Simulation summary

When Ti on Ta's site at the 1/2⟨111⟩ screw dislocation in Ta (space group Im-3m) (Burgers vector 1/2⟨111⟩, line along ⟨111⟩, one defect per 8.5 Å of line) is calculated with DFT (PBEsol), the dNN(Ti) at the dislocation core is 2.76 Å, the net charge of Ti at the dislocation core from Löwdin population analysis is 0.37 e, the core-centre distance of the minimum-energy site is 1.4 Å and the excess Voronoi cell volume at its preferred segregation site in the solute-free core is 2.5 %. When Ir-site Ti impurity at the edge dislocation (b = 1/2⟨110⟩) in Ir (space group #225) (1/2⟨110⟩(111) slip system, dislocation line along ⟨112⟩, one defect every 9.4 Å along the dislocation) is calculated with DFT (PBEsol), the nearest-neighbor distance of Ti in the bulk is 2.69 Å and the Löwdin atomic charge on Ti (bulk) is 0.27 e.